DFT results

| crystal | method | remark | hole barrier [eV] |
|---|---|---|---|
| crystalline Cd deposited on amorphous Al2O3 | r2SCAN with HSE06 band edges | a learned potential made the glass; doubtful | 4.45 |
| amorphous Hf0.5Ti0.5O1.71N0.19/4H-SiC heterojunction | r2SCAN with hybrid band edges | a learned potential made the glass | 1.441 |
| crystalline Ti3ScN4 on amorphous Al2O3 with 4.5 O/nm² between them | r2SCAN with HSE06 band edges | a learned potential made the glass; doubtful | 2.791 |
| crystalline TiZrC2 on amorphous Al2O3 with 7 O/nm² between them | r2SCAN with HSE06 band edges | a learned potential made the glass; doubtful | 4.114 |